First-principles data

compound; space group; theory; second-order elastic constant C45 [GPa]; second-order elastic constant C46 [GPa]; second-order elastic constant C56 [GPa]
AlBr4Cl6HN3P3; P-1; r2SCAN+rVV10; 0.2; 0.4; -1.2